DFT results

Within PBEsol, Pd4In3Sn2Sb [No. 156] is found to have a ΔEf of -0.43 eV atom⁻¹.

AgCu3Al3 [No. 107] was studied in HSE06, where its ΔEf equals -0.13 eV atom⁻¹.